We ran SevenNet-l3i5+D3(BJ) (machine-learned potential) on Li₃Au₃HF₅ (Cm) and found that its formation energy is -1.64 eV per atom.
When ScZr₃N (Pm3̄m) is calculated with MACE-MPA-0 (machine-learned potential), the formation energy is -0.74 eV per atom.